Simulation summary

La-doped HfO2/SiO2 on Si(001), Si dangling bond (backed by two Si and one O) with added F (charge 0; 0.1 Å into the amorphous SiO2 from the Si/SiO2 interface at the channel's upper face; nearest its centre are Si at 0.8 Å, F at 0.8 Å and O at 2.0 Å) in a stack | PBEsol on HSE06 geometries (remark: atoms' shifts narrowly missed their lab check; one small model of the interface) | defect-induced Si 2p BE shift without final-state effects (mean of 2 atoms 4.1 Å from the defect center): 0.01 eV | defect-induced Si 2p BE shift without final-state effects (mean of 2 atoms 4.3 Å from the defect center): 0.02 eV | defect-induced O 1s BE shift in the initial-state approximation (one atom, 4.7 Å from the defect center): -0.01 eV
coherent Si0.5Ge0.5/Si(001) heterostructure with Si0.5Ge0.5 strained to the substrate, interstitial H (charge +1; 8.3 Å into the Si0.5Ge0.5 from the interface; nearest its centre are H at 0.0 Å, Si at 1.6 Å and Ge at 1.7 Å) in a stack | PBEsol on HSE06 geometries (remark: atoms' shifts narrowly missed their lab check; one small model of the interface) | defect-induced Si 2p BE shift in the initial-state approximation (one atom, 3.4 Å from the defect center): 0.33 eV | defect-induced Ge 2p BE shift without final-state effects (mean of 2 atoms 3.7 Å from the defect center): 0.23 eV | defect-induced Si 2p BE shift in the initial-state approximation (one atom, 3.8 Å from the defect center): 0.25 eV | defect-induced Ge 2p BE shift in the initial-state approximation (one atom, 3.9 Å from the defect center): 0.23 eV | defect-induced Si 2p BE shift in the initial-state approximation (one atom, 4.0 Å from the defect center): 0.24 eV | defect-induced Si 2p BE shift in the initial-state approximation (one atom, 4.1 Å from the defect center): 0.23 eV
4H-SiC(11-20) with an overlayer of SiO2, O vacancy (charge -2; 2.0 Å into the amorphous SiO2 from the interface; nearest its centre are Si at 1.1 Å, Si at 1.5 Å and O at 2.1 Å) in a stack | PBEsol on HSE06 geometries (remark: atoms' shifts narrowly missed their lab check; one small model of the interface; its carriers may lie in a trap of the stack's own; the defect has rebonded away from its first site) | defect-induced Si 2p BE shift in the initial-state approximation (one atom, 1.1 Å from the defect center): -2.25 eV | defect-induced Si 2p BE shift in the initial-state approximation (one atom, 1.5 Å from the defect center): -1.22 eV | defect-induced O 1s BE shift in the initial-state approximation (one atom, 2.1 Å from the defect center): -2.48 eV | defect-induced O 1s BE shift in the initial-state approximation (one atom, 2.2 Å from the defect center): -3.08 eV | defect-induced chemical shift of the oxygen 1s binding energy (initial state, one atom, lower-valued of 2 environments at 2.5 Å from the defect centre): -1.21 eV | change in O 1s binding energy on introducing the defect (initial-state model, single atom, higher in value of 2 kinds of site 2.5 Å from the defect centre): -0.65 eV
Si2N2O on Si(001), N vacancy (charge +1; 4.6 Å into the amorphous Si2N2O from the interface; nearest its centre are N at 1.5 Å, Si at 1.7 Å and Si at 1.9 Å) in a stack | PBEsol on HSE06 geometries (remark: atoms' shifts narrowly missed their lab check; one small model of the interface) | defect-induced Si 2p BE shift in the initial-state approximation (one atom, 3.2 Å from the defect center): 0.53 eV | defect-induced N 1s BE shift in the initial-state approximation (one atom, 3.3 Å from the defect center): 0.31 eV | defect-induced chemical shift of the nitrogen 1s binding energy (initial state, one atom, lower-valued of 2 environments at 3.4 Å from the defect centre): -0.15 eV | change in N 1s binding energy on introducing the defect (initial-state model, single atom, higher in value of 2 kinds of site 3.4 Å from the defect centre): 0.60 eV | defect-induced Si 2p BE shift in the initial-state approximation (one atom, 3.4 Å from the defect center): 0.44 eV
Si3N4 on polar-face GaN, N vacancy (charge +1; 3.4 Å into the amorphous Si3N4 from the interface at the Ga face (0001) of GaN; nearest its centre are Si at 1.6 Å, Si at 1.6 Å and Si at 2.2 Å) in a stack | PBEsol on HSE06 geometries (remark: atoms' shifts narrowly missed their lab check; one small model of the interface) | defect-induced chemical shift of the silicon 2p binding energy (initial state, one atom, lower-valued of 2 environments at 1.6 Å from the defect centre): 0.66 eV | change in Si 2p binding energy on introducing the defect (initial-state model, single atom, higher in value of 2 kinds of site 1.6 Å from the defect centre): 0.79 eV | defect-induced Si 2p BE shift in the initial-state approximation (one atom, 2.2 Å from the defect center): 0.94 eV | initial-state N 1s binding-energy shift caused by the defect (one atom 2.7 Å from the defect's centre, the 4th highest in value of 4 sorts there): 0.54 eV | defect-induced N 1s core-level binding energy shift (initial-state approximation, single atom at 2.7 Å from the defect centre, 3rd highest in value of 4 groups there): 0.64 eV | initial-state ΔBE(N 1s) due to the defect (single atom, 2nd highest ΔBE of 4 site types 2.7 Å from defect center): 0.85 eV
Si3N4 on polar-face Al0.25Ga0.75N, N vacancy (charge -1; 5.3 Å into the amorphous Si3N4 from the interface at the N face (000-1) of Al0.25Ga0.75N; nearest its centre are Si at 1.3 Å, Si at 1.8 Å and Si at 1.9 Å) in a stack | PBEsol on HSE06 geometries (remark: atoms' shifts narrowly missed their lab check; one small model of the interface) | defect-induced Si 2p BE shift in the initial-state approximation (one atom, 1.3 Å from the defect center): -1.11 eV | defect-induced Si 2p BE shift in the initial-state approximation (one atom, 1.8 Å from the defect center): -1.53 eV | defect-induced Si 2p BE shift in the initial-state approximation (one atom, 1.9 Å from the defect center): -1.19 eV | defect-induced N 1s BE shift in the initial-state approximation (one atom, 2.4 Å from the defect center): -0.65 eV | defect-induced N 1s BE shift in the initial-state approximation (one atom, 2.6 Å from the defect center): -0.71 eV | defect-induced chemical shift of the nitrogen 1s binding energy (initial state, one atom, lower-valued of 2 environments at 2.7 Å from the defect centre): -0.33 eV
Si4O5N2/Si(001), interstitial H (charge +1; 1.3 Å into the Si from the interface; nearest its centre are H at 0.0 Å, Si at 1.6 Å and Si at 1.6 Å) in a stack | PBEsol on HSE06 geometries (remark: atoms' shifts narrowly missed their lab check; one small model of the interface) | defect-induced Si 2p BE shift without final-state effects (mean of 2 atoms 1.6 Å from the defect center): 0.98 eV | defect-induced O 1s BE shift in the initial-state approximation (one atom, 2.3 Å from the defect center): 0.69 eV | defect-induced Si 2p BE shift without final-state effects (mean of 2 atoms 3.1 Å from the defect center): 0.39 eV | defect-induced O 1s BE shift in the initial-state approximation (one atom, 3.2 Å from the defect center): 0.41 eV | defect-induced Si 2p BE shift in the initial-state approximation (one atom, 3.2 Å from the defect center): 0.46 eV | defect-induced chemical shift of the silicon 2p binding energy (initial state, one atom, lower-valued of 2 environments at 3.3 Å from the defect centre): 0.38 eV
SiO2/Si0.75Ge0.25(110) stack with the Si0.75Ge0.25 coherently strained to silicon, Si dangling bond (backed by three Si, a centre of the Pb family) with added F (charge 0; 0.3 Å into the Si0.75Ge0.25 from the interface; nearest its centre are Si at 0.8 Å, F at 0.8 Å and Si at 2.7 Å) in a stack | PBEsol on HSE06 geometries (remark: atoms' shifts narrowly missed their lab check; one small model of the interface) | defect-induced Si 2p BE shift in the initial-state approximation (one atom, 0.8 Å from the defect center): 0.78 eV | defect-induced Si 2p BE shift without final-state effects (mean of 3 atoms 2.7 Å from the defect center): -0.03 eV | defect-induced O 1s BE shift in the initial-state approximation (one atom, 3.4 Å from the defect center): 0.01 eV | defect-induced chemical shift of the oxygen 1s binding energy (initial state, one atom, lower-valued of 2 environments at 3.5 Å from the defect centre): -0.05 eV | change in O 1s binding energy on introducing the defect (initial-state model, single atom, higher in value of 2 kinds of site 3.5 Å from the defect centre): 0.01 eV | defect-induced O 1s BE shift without final-state effects (mean of 2 atoms 3.6 Å from the defect center): -0.03 eV
SiO2/Si(001), Si dangling bond (backed by three Si, a model of the Pb1 centre) with added O (charge +1; 0.8 Å into the Si from the interface; nearest its centre are O at 0.8 Å, Si at 0.8 Å and Si at 2.3 Å) in a stack | PBEsol on HSE06 geometries (remark: atoms' shifts narrowly missed their lab check; one small model of the interface; the defect has rebonded away from its first site) | defect-induced Si 2p BE shift without final-state effects (mean of 2 atoms 3.9 Å from the defect center): 0.17 eV | defect-induced O 1s BE shift in the initial-state approximation (one atom, 4.2 Å from the defect center): 0.32 eV | defect-induced chemical shift of the silicon 2p binding energy (initial state, one atom, lower-valued of 2 environments at 4.3 Å from the defect centre): 0.37 eV | change in Si 2p binding energy on introducing the defect (initial-state model, single atom, higher in value of 2 kinds of site 4.3 Å from the defect centre): 0.45 eV | defect-induced O 1s BE shift in the initial-state approximation (one atom, 4.4 Å from the defect center): 0.27 eV
Al2O3 on SiO2/Si(001), Si dangling bond (backed by three Si) (charge -1; 0.2 Å into the Si from the Si/SiO2 interface at the channel's upper face; nearest its centre are Si at 0.0 Å, Si at 2.4 Å and Si at 2.4 Å) in a stack | PBEsol on HSE06 geometries (remark: atoms' shifts narrowly missed their lab check; one small model of the interface) | defect-induced Si 2p BE shift without final-state effects (mean of 2 atoms 4.3 Å from the defect center): -0.32 eV
SiO2 film on Si3N4, Si dangling bond (backed by two N and one O) with added O (charge 0; spin moment 1 μB; at the interface; nearest its centre are O at 0.8 Å, Si at 0.8 Å and N at 2.1 Å) in a stack | PBEsol on HSE06 geometries (remark: atoms' shifts narrowly missed their lab check; one small model of the interface; a lower structure may be missing) | defect-induced Si 2p BE shift in the initial-state approximation (one atom, 0.8 Å from the defect center): -0.16 eV | defect-induced N 1s BE shift in the initial-state approximation (one atom, 2.1 Å from the defect center): 0.41 eV | defect-induced O 1s BE shift in the initial-state approximation (one atom, 2.1 Å from the defect center): -0.08 eV | defect-induced N 1s BE shift in the initial-state approximation (one atom, 2.2 Å from the defect center): -0.07 eV | defect-induced Si 2p BE shift in the initial-state approximation (one atom, 2.7 Å from the defect center): 0.10 eV | defect-induced O 1s BE shift in the initial-state approximation (one atom, 2.8 Å from the defect center): -0.17 eV